Crystal & Symmetry & Theory & Remark & Computed maximum bandgap in the neighbourhood of the Fermi energy [eV] \\
\hline
PbNa$_6$O$_5$ & I4mm, tetragonal & PBE0 & doubtful & 3.172 \\